Task: estimate the DFT (r2SCAN) result for the (11-20) surface of MgMoN2 [P63/mmc] (4.3 Å film) (remark: doubtful: the gap is so narrow that the bands may be crossed or inverted).
Answer: calculated electronic band gap 0.12 eV